DFT (PBE) gives ordered Si0.75Sn0.25 (space group P-4m2, No. 115) (-1.6% isotropic strain within the (001) plane) a lattice strain perpendicular to the (001) planes of 1.253 %. DFT (PBE) gives Si5CGe4 (space group I-4m2, No. 119) (-1% isotropic strain within the (001) plane) a lattice strain perpendicular to the (001) planes of 0.710 %.